Calculated properties

Within r²SCAN, the point defect Al_{Zr}× in Zr₂Co₂Al (P4/mbm) (30-atom supercell) is found to have a density of states within about 0.4 eV of the Fermi level of 0.921 states/eV per atom.
Within HSE, the point defect Mn_{Cu} in Ca₂Pt₃Cu (R3̄m) (1/4 substitution) is found to have a density of states within about 0.4 eV of the Fermi level of 0.365 states/eV per atom, a spin polarisation near the Fermi level of 1.76 %, a net spin moment of the cell of 4.58 μB and a largest spin moment on one atom of 4.316 μB.
Pt₄Pd₃Sb (C2/m) was studied in HSE, where its density of states within about 0.4 eV of the Fermi level equals 0.670 states/eV per atom.
TaMo3Se8 (P-6m2) was studied in GFN1-xTB (tight binding) (remark: doubtful: it relaxed to a cell whose proportions differ from the given one's by over 8%), where its density of states within about 0.4 eV of the Fermi level equals 0.334 states/eV per atom.